reaction Al(CH3)3I* + Cu* → Al(CH3)2I* + Cu(CH3)* on Cu(111) by harmonic transition-state theory on RPBE//rev-vdW-DF2 (remark: an adsorbate has partly split; the path may rise further; only an estimate, as no saddle converged) -> log10 of the forward rate constant in s⁻¹ at 200 °C, per site at unit coverages 5.4, log10 of the forward rate constant in s⁻¹ at 300 °C, per site at unit coverages 6.3, log10 of the forward rate constant in s⁻¹ at 400 °C, per site at unit coverages 6.9
H loss from SiH3N(CH3)2* to give SiH2N(CH3)2* and H* on the Si-terminated (110) facet of Mo3Si already carrying 5.9 I adatoms per nm², in-plane cell area 1.35 nm² by harmonic transition-state theory on optB88-vdW//rev-vdW-DF2 (remark: the same calculation in rev-vdW-DF2 missed its lab check on clean surfaces' barriers; the layer rearranges into a higher form than its reference, and a lower one may exist; getting through the layer probably has a higher barrier; may be too fast, as any rise to the separated fragments isn't counted) -> log10 of the forward rate constant in s⁻¹ at 200 °C -3.7, log10 of the forward rate constant in s⁻¹ at 300 °C -1.5, log10 of the forward rate constant in s⁻¹ at 400 °C 0.0, log₁₀ of the reaction probability per gas-surface collision at 300 °C, without blocking by the layer -13.6
reaction IrO(MeCp)* → IrO* + (MeCp)* on Ir(100) by harmonic transition-state theory on rev-vdW-DF2 (remark: this method missed its lab check on barriers; an adsorbate's ring lies on the surface, and has nearly left its metal) -> log10 of the forward rate constant in s⁻¹ at 200 °C 10.6, log10 of the forward rate constant in s⁻¹ at 300 °C 11.0, log10 of the forward rate constant in s⁻¹ at 400 °C 11.3
breakdown of CHCCCC already adsorbed on Al/Ru-terminated RuAl(110) into CHCCC* and adsorbed C by harmonic transition-state theory on rev-vdW-DF2 (remark: this method missed its lab check on barriers) -> log10 of the forward rate constant in s⁻¹ at 200 °C 2.5, log10 of the forward rate constant in s⁻¹ at 300 °C 4.4, log10 of the forward rate constant in s⁻¹ at 400 °C 5.8, log10 of the backward rate constant in site⁻¹ s⁻¹ at 300 °C and unit coverages 0.2
decomposition of Ni(CH2CHCH2)2* to Ni(CH2CHCH2)* + CH2CHCH2* on CH3-covered Ni/Si-terminated NiSi(111) at 5.2 CH3/nm², in-plane cell area 1.16 nm² by harmonic transition-state theory on optB88-vdW//rev-vdW-DF2 (remark: the same calculation in rev-vdW-DF2 missed its lab check on clean surfaces' barriers; the saddle has no imaginary mode on a rigid slab; the surface itself rearranges; the layer rearranges into a higher form than its reference, and a lower one may exist; getting through the layer probably has a higher barrier; the saddle is mainly another motion than the bond's breaking; may be too fast, as any rise to the separated fragments isn't counted) -> log10 of the forward rate constant in s⁻¹ at 200 °C 2.5, log10 of the forward rate constant in s⁻¹ at 300 °C 3.6, log10 of the forward rate constant in s⁻¹ at 400 °C 4.4, log₁₀ of the reaction probability per gas-surface collision at 300 °C, without blocking by the layer -7.6
Si3H8(ads) → SiH3SiH2SiH2(ads) + H(ads) on Si-terminated tetragonal MoSi2(112), N(CH3)2-precovered at 4.0 nm⁻², in-plane cell area 1.24 nm² by harmonic transition-state theory on r2SCAN+rVV10//rev-vdW-DF2 (remark: the same calculation in rev-vdW-DF2 missed its lab check on clean surfaces' barriers) -> log10 of the forward rate constant in s⁻¹ at 200 °C 4.0, log10 of the forward rate constant in s⁻¹ at 300 °C 5.5, log10 of the forward rate constant in s⁻¹ at 400 °C 6.5, log10 of the backward rate constant in site⁻¹ s⁻¹ at 300 °C and unit coverages 2.1, log₁₀ of the reaction probability per gas-surface collision at 300 °C, without blocking by the layer -7.6
reaction CuCl* + H* → Cu* + HCl* on Al/Cu-terminated θ-CuAl2(101) by harmonic transition-state theory on r2SCAN+rVV10//rev-vdW-DF2 (remark: the same calculation in rev-vdW-DF2 missed its lab check on barriers; the saddle is only one stage's, and another may be higher; DFT didn't follow the whole path) -> log10 of the forward rate constant in s⁻¹ at 200 °C, per site at unit coverages -5.1, log10 of the forward rate constant in s⁻¹ at 300 °C, per site at unit coverages -1.8, log10 of the forward rate constant in s⁻¹ at 400 °C, per site at unit coverages 0.5, log10 of the backward rate constant in site⁻¹ s⁻¹ at 300 °C and unit coverages 11.8
reaction Al(CH3CH(CH2)CH3)2Cl* → Al(CH3CH(CH2)CH3)Cl* + CH3CH(CH2)CH3* on Al/Cu-terminated η2-CuAl(001) (axes b < c < a) by harmonic transition-state theory on r2SCAN+rVV10//rev-vdW-DF2 (remark: the same calculation in rev-vdW-DF2 missed its lab check on barriers; no saddle was found on the path) -> log10 of the forward rate constant in s⁻¹ at 200 °C 11.8, log10 of the forward rate constant in s⁻¹ at 300 °C 12.2, log10 of the forward rate constant in s⁻¹ at 400 °C 12.5, log10 of the backward rate constant in site⁻¹ s⁻¹ at 300 °C and unit coverages 11.5, reactive sticking coefficient at 300 °C (log10) 0.0
elementary step SiHF3* → SiHF2* + F* at the Co/Si-terminated (110) surface of CoSi2 by harmonic transition-state theory on optB88-vdW//rev-vdW-DF2 (remark: the same calculation in rev-vdW-DF2 missed its lab check on barriers; it probably has a faster way to split) -> log10 of the forward rate constant in s⁻¹ at 200 °C 1.3, log10 of the forward rate constant in s⁻¹ at 300 °C 3.1, log10 of the forward rate constant in s⁻¹ at 400 °C 4.3, log10 of the backward rate constant in site⁻¹ s⁻¹ at 300 °C and unit coverages 1.4, reactive sticking coefficient at 300 °C (log10) -9.8
reaction Rh(EtCp)(cod)* → Rh(cyclo[CH2CH2CHCHCH2CHCHCH])(EtCp)* + H* on Rh(211), cod: 1,5-cyclooctadiene by harmonic transition-state theory on r2SCAN+rVV10//rev-vdW-DF2 (remark: the same calculation in rev-vdW-DF2 missed its lab check on barriers; an adsorbate's ring lies on the surface, and has nearly left its metal; the slab's lower magnetic state isn't used) -> log10 of the forward rate constant in s⁻¹ at 200 °C 8.7, log10 of the forward rate constant in s⁻¹ at 300 °C 9.5, log10 of the forward rate constant in s⁻¹ at 400 °C 10.1, log10 of the backward rate constant in site⁻¹ s⁻¹ at 300 °C and unit coverages -1.7
the reaction Mo(C6H6)2* → Mo(C6H6)* + C6H6* on Mo(110) precovered with 4.6 O per nm², 1.75 nm² cell by harmonic transition-state theory on optB88-vdW//rev-vdW-DF2 (remark: the same calculation in rev-vdW-DF2 missed its lab check on clean surfaces' barriers; the path may rise further; only an estimate, as no saddle converged; may be too fast, as any rise to the separated fragments isn't counted) -> log10 of the forward rate constant in s⁻¹ at 200 °C 4.6, log10 of the forward rate constant in s⁻¹ at 300 °C 5.9, log10 of the forward rate constant in s⁻¹ at 400 °C 6.8
the reaction Ru(C6H6)(chd)* → Ru(C6H6)* + chd* on Ru(0001) precovered with 7.5 CO per nm², 1.59 nm² cell, chd: 1,3-cyclohexadiene by harmonic transition-state theory on rev-vdW-DF2 (remark: this method missed its lab check on clean surfaces' barriers; the barrier may be too high, as the path starts above the reactants' lowest state; the path may rise further; only an estimate, as no saddle converged; may be too fast, as any rise to the separated fragments isn't counted) -> log10 of the forward rate constant in s⁻¹ at 200 °C -9.6, log10 of the forward rate constant in s⁻¹ at 300 °C -5.7, log10 of the forward rate constant in s⁻¹ at 400 °C -3.0
decomposition of Al(CH3)2Br* to Al(CH3)Br* + CH3* on D0₂₃-structured (I4/mmm) ZrAl3(110) with Al termination by harmonic transition-state theory on optB88-vdW//rev-vdW-DF2 (remark: the same calculation in rev-vdW-DF2 missed its lab check on barriers; no saddle, as the path falls straight to the products) -> log10 of the forward rate constant in s⁻¹ at 200 °C 13.0, log10 of the forward rate constant in s⁻¹ at 300 °C 13.1, log10 of the forward rate constant in s⁻¹ at 400 °C 13.1, log10 of the backward rate constant in site⁻¹ s⁻¹ at 300 °C and unit coverages 11.5, reactive sticking coefficient at 300 °C (log10) 0.0
SiH3CH3* → SiH2CH3* + H* on Ru/Si-terminated RuSi(110) (CsCl-type) with 7.2 Cl per nm² already adsorbed, in-plane cell area 0.97 nm² by harmonic transition-state theory on rev-vdW-DF2 (remark: this method missed its lab check on clean surfaces' barriers; the layer rearranges into a higher form than its reference, and a lower one may exist; the surface itself rearranges) -> log10 of the forward rate constant in s⁻¹ at 200 °C 7.7, log10 of the forward rate constant in s⁻¹ at 300 °C 8.6, log10 of the forward rate constant in s⁻¹ at 400 °C 9.3
reaction Al(Me-amd)Cl* → Al(Me-amd)* + Cl* on Al-terminated NiAl(100), Me-amd: N,N'-dimethylacetamidinate by harmonic transition-state theory on optB88-vdW//rev-vdW-DF2 (remark: the same calculation in rev-vdW-DF2 missed its lab check on barriers) -> log10 of the forward rate constant in s⁻¹ at 200 °C 3.4, log10 of the forward rate constant in s⁻¹ at 300 °C 5.0, log10 of the forward rate constant in s⁻¹ at 400 °C 6.1, log10 of the backward rate constant in site⁻¹ s⁻¹ at 300 °C and unit coverages 5.8
the reaction Ta(CH3O)5(NH2)* → Ta(CH3OH)(CH3O)4(NH)* on N-terminated ε-TaN(10-11) by harmonic transition-state theory on optB88-vdW//rev-vdW-DF2 (remark: the same calculation in rev-vdW-DF2 missed its lab check on barriers; the barrier may be far too high, as the path may not begin at the reactant's lowest pose; only an estimate, as no saddle converged) -> log10 of the forward rate constant in s⁻¹ at 200 °C 6.4, log10 of the forward rate constant in s⁻¹ at 300 °C 7.9, log10 of the forward rate constant in s⁻¹ at 400 °C 8.9, common logarithm of the rate constant of the back reaction in s⁻¹ at 300 °C 7.5